Calculated properties

| Crystal | Symmetry | Case | Theory | Remark | Result |
|---|---|---|---|---|---|
| 3C-carborundum | #216 | Zn on the C site, charge state +1, 3 unpaired electrons, free-carrier scattering neglected, defect concentration 1 × 10²⁰ cm⁻³ | r2SCAN + T-matrix and Boltzmann transport | this method missed its lab check on dopants that give free carriers; the defect's scattering is probably a little low; leaves out scattering by the defect's spin or reorientation | average inverse relaxation time for phonon-defect scattering at 2 THz (force-constant change ΔK only) 0.17 ns⁻¹; average inverse relaxation time for phonon-defect scattering at 3 THz (force-constant change ΔK only) 0.98 ns⁻¹; average inverse relaxation time for phonon-defect scattering at 4 THz (force-constant change ΔK only) 4.2 ns⁻¹; average inverse relaxation time for phonon-defect scattering at 6 THz (force-constant change ΔK only) 150 ns⁻¹; average inverse relaxation time for phonon-defect scattering at 8 THz (force-constant change ΔK only) 140 ns⁻¹; average inverse relaxation time for phonon-defect scattering at 12 THz (force-constant change ΔK only) 100 ns⁻¹ |
| amorphous indium-zinc oxide (1:1 In:Zn) | - | O atom (neighbours Zn at 1.92 Å (which has 4 O), Zn at 2.02 Å (4 O), In at 2.13 Å (6 O), Zn at 2.45 Å (5 O); 2.28 Å from the defect) at an O vacancy (charge 0; the missing O was bonded to 1 In and 3 Zn; nearest metals In at 1.5 Å, Zn at 1.7 Å, Zn at 2.4 Å, Zn at 2.4 Å and In at 3.4 Å) | HSE06 ΔSCF on r2SCAN geometries | not checked against measurements; a learned potential made the glass | XPS chemical shift ΔEb of the O 1s level relative to its mean in the defect-free film -0.48 eV |
| Sc3Cu4Si4 (scandium copper silicide) | #71 | axes labelled in order of increasing length, a to c | DFT (r2SCAN) | - | length of lattice vector a 3.940 Å; unit-cell parameter b 6.389 Å; lattice parameter c 13.022 Å |
| the gas-phase reaction NbCl5 + H2 → NbHCl4 + HCl | - | - | transition-state theory on r2SCAN-D4//PBE0-D3(BJ) | not checked against measurements; the saddle lies below the separated products | log10 of the reaction frequency per molecule (s⁻¹) in 100 Pa of co-reactant at 200 °C -7.2; log10 of the reaction frequency per molecule (s⁻¹) in 100 Pa of co-reactant at 300 °C -5.2; log10 of the reaction frequency per molecule (s⁻¹) in 100 Pa of co-reactant at 400 °C -3.8 |
| amorphous 1:3:2 indium-gallium-zinc oxide | - | O atom (bonded to 3 Ga and 1 Zn; to 3 Ga without the defect; 3.33 Å from the defect) at an O vacancy (charge +2; the missing O was bonded to 1 In, 1 Ga and 1 Zn; nearest metals Zn at 1.7 Å, Ga at 2.0 Å, In at 2.3 Å, Ga at 2.6 Å and Ga at 2.8 Å) | HSE06 on r2SCAN geometries | such values missed their lab check; a learned potential made the glass; the sign means little, as η is near 1 | C_Q (e²qQ/h) of ¹⁷O 3.18 MHz |
| aqueous equilibrium [MoOF5]⁻ + HF ⇌ [MoF6(OH)]⁻ | - | - | DLPNO-CCSD(T)/CBS//B3LYP-D4 plus ωB97M-V/SMD solvation with no outer waters | not checked against measurements, and ωB97M-V/SMD's mean absolute error on binding constants is 8.1 log units | common logarithm of the reaction equilibrium constant at 25 °C -26.7 |
| O2(ads) → 2 O(ads) on Ir(111) covered with 2.9 CH2CHCH2 nm⁻² | - | slab cell with a surface area of 1.03 nm² | harmonic transition-state theory on optB88-vdW//rev-vdW-DF2 | the same calculation in rev-vdW-DF2 missed its lab check on clean surfaces' barriers; any barrier to entering the layer is left out | log10 γ (reaction probability per gas-phase collision with the surface, no blocking by the layer, 300 °C) 0.0 |
| La-substituted wurtzite Ga0.75Sc0.25N (4.17% cation-site substitution) | - | stress-free, Ga34Sc12La2N48 SQS supercell, one configuration | DFT-PBEsol | the same calculation in r2SCAN+rVV10 missed its lab check | electronic dielectric constant in the basal plane 6.40; εzz^∞ (z ∥ c) 6.53 |
| P21/c HfO2 doped with 75% Zr on cation sites, the dopants filling adjacent cation planes in turn perpendicular to the b axis of the polar phase | - | fully relaxed Zr24Hf8O64 supercell | DFT-PBEsol | - | shortest edge length of the pseudo-cubic unit cell 5.120 Å; bpc (apc ≤ bpc ≤ cpc) 5.202 Å; long-axis lattice parameter of the pseudocubic cell 5.289 Å |
| unmodified copper (111) | - | ordered monolayer of the phosphonic acid C4H11O3P (R-PO(OH)2 → RPO3H* + ½ H2, R = butyl), grafting density 3.64 molecules/nm², 1 per simulation cell | rev-vdW-DF2 | this kind of calculation missed its lab check | ML thickness (top atom of uncoated substrate to top atom of film, leaving out H) 6.4 Å |
| Ta2N | P-31m | interstitial O, most stable site, O taken from H2O with release of H2 | r2SCAN+rVV10 on rescaled r2SCAN geometries | not checked against measurements | solution energy E_sol excluding zero-point energy 0.56 eV; heat of solution with the ZPE correction calculated in r2SCAN 0.33 eV |
| Y/Cl co-substituted rutile TiO2 (1 Ti-site Y and 1 O-site Cl per 8 f.u.) | - | lowest-energy arrangement identified, zero stress, space group Cm (No. 8), axes of the ideal rutile cell with a ≤ b | DFT-PBEsol | not checked against measurements | length of lattice vector a 4.805 Å; unit cell parameter b 4.810 Å; lattice parameter c 3.028 Å; volume per formula unit 34.80 Å³; maximum angular distortion of the unit cell from 90° 5.9 degrees |